Calculated properties

- In3Ga2AlAs6 (C222): PET-OMAD-S (machine-learned potential) Debye temperature from elastic constants 266.2 K
- silver copper sulfide (Cmcm): LDA (remark: doubtful: it relaxed to a cell whose proportions differ from the given one's by over 8%) Debye temperature from elastic constants 208.7 K
- CdHgSe2 (P-4m2): PET-MAD-S 1.6 (machine-learned potential) Debye temperature from elastic constants 156.2 K
- cubic perovskite strontium chromite: PBEsol Debye temperature from elastic constants 662.6 K
- Sn4Ge3Si5 (Cm): PET-OMAD-S (machine-learned potential) Debye temperature from elastic constants 268.5 K
- ScInO3 (R3c): PBE Debye temperature from elastic constants 501.3 K
- ordered AlP0.5As0.25Sb0.25 (Pm): PET-OMat-S+D3(BJ) (machine-learned potential) Debye temperature from elastic constants 382.5 K
- AgNa2N (P4/mmm): PBEsol Debye temperature from elastic constants 279.6 K
- GeSi8C (Imm2): PBE (remark: doubtful) Debye temperature from elastic constants 591.1 K
- ordered InP0.375As0.625 (P2): MACE-MPA-0+D3(BJ) (machine-learned potential) Debye temperature from elastic constants 234.9 K
- Cs2NaCuO2 (C2/m): PBEsol Debye temperature from elastic constants 123.1 K
- Ag6ZnSn (Pmm2): PBEsol Debye temperature from elastic constants 215.6 K